Rh4Ni2Sc2P (I4/mmm) by r2SCAN → n(P 3p) per atom summed over filled states 3.4, occupied P 3p band center relative to the Fermi level -5.89 eV
BiAg2KCl6 (R3) by r2SCAN+rVV10 → n(Bi 6p) per atom summed over filled states 1.8, n(Cl 3p) per atom summed over filled states 5.6, occupied Cl 3p band center relative to the valence band maximum -2.90 eV
SrLaReN4 (P21/m) by r2SCAN → n(N 2p) per atom summed over filled states 4.1, occupied N 2p band center relative to the valence band maximum -1.93 eV
CrSrTeO6 (P-31c) by r2SCAN → n(O 2p) per atom summed over filled states 5.0, occupied O 2p band center relative to the valence band maximum -3.09 eV
Cu5Sb (Cmmm) by r2SCAN → n(Cu 3d) per atom summed over filled states 9.8, occupied Cu 3d band center relative to the Fermi level -3.19 eV, n(Sb 5s) per atom summed over filled states 1.7, occupied Sb 5s band center relative to the Fermi level -10.11 eV, n(Sb 5p) per atom summed over filled states 4.0, occupied Sb 5p band center relative to the Fermi level -4.56 eV
Al2BaO4 (P212121) by r2SCAN → n(Ba 5p) per atom summed over filled states 5.9, occupied Ba 5p band center relative to the valence band maximum -10.35 eV, n(Al 3p) per atom summed over filled states 0.7, occupied Al 3p band center relative to the valence band maximum -2.83 eV, n(O 2p) per atom summed over filled states 5.3, occupied O 2p band center relative to the valence band maximum -1.80 eV
C10H18CaCl2N2O4 (P21/c) by r2SCAN+rVV10 → n(C 2p) per atom summed over filled states 2.7, occupied C 2p band center relative to the valence band maximum -4.49 eV, n(O 2p) per atom summed over filled states 4.8, occupied O 2p band center relative to the valence band maximum -2.50 eV, n(N 2p) per atom summed over filled states 3.6, occupied N 2p band center relative to the valence band maximum -6.68 eV
GaPdSc2 (Pmma) by r2SCAN → n(Sc 3d) per atom summed over filled states 1.8, occupied Sc 3d band center relative to the Fermi level -2.07 eV, n(Pd 4d) per atom summed over filled states 9.2, occupied Pd 4d band center relative to the Fermi level -3.58 eV, n(Ga 4s) per atom summed over filled states 1.2, occupied Ga 4s band center relative to the Fermi level -6.61 eV
AlRhRuTa (F-43m) by r2SCAN → n(Ta 5d) per atom summed over filled states 3.7, occupied Ta 5d band center relative to the Fermi level -4.05 eV, n(Ru 4d) per atom summed over filled states 7.5, occupied Ru 4d band center relative to the Fermi level -3.39 eV, n(Rh 4d) per atom summed over filled states 8.3, occupied Rh 4d band center relative to the Fermi level -4.03 eV
Ga2Sc5Te (I4/mcm) by r2SCAN → n(Te 5s) per atom summed over filled states 1.7, occupied Te 5s band center relative to the Fermi level -12.91 eV, n(Te 5p) per atom summed over filled states 4.5, occupied Te 5p band center relative to the Fermi level -4.77 eV
CrSiF6·4H2O (P21/c) by r2SCAN+U+rVV10 → n(Cr 3d) per atom summed over filled states 4.3, occupied Cr 3d band center relative to the valence band maximum -1.56 eV, n(H 1s) per atom summed over filled states 0.3, occupied H 1s band center relative to the valence band maximum -9.87 eV, n(Si 3p) per atom summed over filled states 0.6, occupied Si 3p band center relative to the valence band maximum -8.56 eV
BiNa2Cs4As (P-6m2) by r2SCAN+rVV10 → n(As 4s) per atom summed over filled states 1.8, occupied As 4s band center relative to the valence band maximum -8.40 eV, n(As 4p) per atom summed over filled states 4.7, occupied As 4p band center relative to the valence band maximum -0.42 eV